Simulation summary

formula  symmetry  system  functional  remark  result
SnGe₁₁  Pm  Al at the Ge position (site 1 of 11), substitution level 1/44  GFN1-xTB (tight binding)  -  DOS within ~0.4 eV of EF 0.136 states/eV per atom
MnPt₉Sn₂  P4/mmm  neutral Sn vacancy, 24 atoms/cell  PBEsol  -  DOS within ~0.4 eV of EF 0.772 states/eV per atom; spin polarization P close to the Fermi level 18.73 %; net magnetic moment of the simulation cell (spin only) 8.452 μB; maximum atom-resolved spin moment 3.884 μB
Au₂Sb  P6₃/mmc  Ga at the Sb position, substitution level 1/8  HSE06  -  DOS within ~0.4 eV of EF 0.317 states/eV per atom
Mo₃Cr₁₃  Amm2  -  LDA  -  DOS within ~0.4 eV of EF 0.897 states/eV per atom
Mg8Pd2Sn3  Cmmm  neutral Mg vacancy (7-fold site), 26-atom cell  SCAN  -  DOS within ~0.4 eV of EF 0.334 states/eV per atom
Ti₃VC₂  P6₃/mmc  neutral N interstitial, 48 atoms/cell  LDA  doubtful: the cells may differ in a second way, such as a distortion that only some of them made, so their differences needn't come from the stated change  DOS within ~0.4 eV of EF 0.688 states/eV per atom
Ag₃GeS₄  I4̄2m  -  PBEsol  -  DOS within ~0.4 eV of EF 0.509 states/eV per atom
V₃Mo₃Sn₂  R32  neutral Mo vacancy, 32 atoms/cell  r2SCAN  -  DOS within ~0.4 eV of EF 0.694 states/eV per atom